Computed values

AgRbCsSb (space group P21/m, #11), neutral V_Cs center, 32-site supercell, all Δμ = 0 relative to the elemental phases by vdW-DF2 (remark: doubtful: it includes the strain energy of another functional's geometry) => E_f 1.33 eV
AlZn2CaSi (space group I-4m2, #119), neutral V_Ca center, supercell size: 25 atoms by LDA => D(E) averaged from about 0.4 eV below to about 0.4 eV above EF 0.289 states/eV per atom